DFT results

| crystal | space group | case | theory | remark | mean ε_trans [%] |
|---|---|---|---|---|---|
| Ti2CN | R-3m | +2.4% uniaxial strain parallel to [1-100] | PBE | - | -0.477 |
| NbWSe3Te | P3m1 | +1% uniaxial strain parallel to [1-100] | r2SCAN+D3(BJ) | - | -0.198 |
| 4H-SiC | P63mc | +1% uniaxial strain along [11-20] | PBEsol | - | -0.156 |
| wurtzite beryllium telluride | - | +1.5% uniaxial strain parallel to [11-20] | PBEsol | - | -0.301 |
| ordered AlAs0.5Sb0.5 | P3m1 | +1% uniaxial strain parallel to [1-100] | LDA | - | -0.249 |
| SnGe3 | P-4m2 | -1% uniaxial strain along [110] | PBEsol | - | 0.307 |
| CoCuSn2 | P-6m2 | -3% uniaxial strain along [11-20] | PBE | - | 1.239 |
| ZrMoN2 | P-3m1 | -1% uniaxial strain along [1-100] | PBE | - | 0.239 |
| ferroelectric LiTaO3 | R3c | -1% uniaxial strain along [11-20] | PBEsol | - | 0.215 |
| hexagonal GST | P-3m1 | +1% uniaxial strain parallel to [1-100] | rev-vdW-DF2 | - | -0.296 |
| In7GaAsSb7 | R3m | +1.2% uniaxial strain along [0001] | PBE | - | -0.258 |
| ordered Sc0.5Al0.5N | P3m1 | +2.4% uniaxial strain parallel to [11-20] | PBE | - | -0.882 |
| Ba2LaCu3O7 | Pmmm | +2% uniaxial strain along [001] | PBEsol | doubtful | -0.442 |
| ScPb2SbO6 | P4/mmm | -1% uniaxial strain along [110] | PBEsol | - | 0.248 |
| TiCoSi | P-62m | -2% uniaxial strain along [1-100] | PBE | - | 0.581 |
| Sr2CuO2Br2 | I4/mmm | +0.75% uniaxial strain parallel to [001] | r2SCAN+D3(BJ) | - | -0.087 |
| ordered In0.125Ga0.625Sc0.25N | P-42m | +2% uniaxial strain parallel to [001] | PBEsol | - | -0.766 |
| CrCuSeTe | P3m1 | -1.6% uniaxial strain parallel to [0001] | PBEsol | doubtful | 0.619 |
| Mn3Fe3Ni4 | P4/mmm | +3.6% uniaxial strain parallel to [110] | PBEsol | doubtful | -1.188 |
| ordered W0.25Mo0.75N | P-6m2 | +3% uniaxial strain parallel to [1-100] | LDA | - | -0.696 |
| ScGe2SbTe5 | P3m1 | +1% uniaxial strain along [11-20] | rev-vdW-DF2 | - | -0.274 |
| TiMo3Fe8 | P3m1 | -1% uniaxial strain along [0001] | LDA | - | 0.298 |
| Mg2PdZn | P4/mmm | -2% uniaxial strain parallel to [110] | PBEsol | - | 0.607 |
| HfZrNbN3 | P3m1 | +3% uniaxial strain along [0001] | PBEsol | - | -0.901 |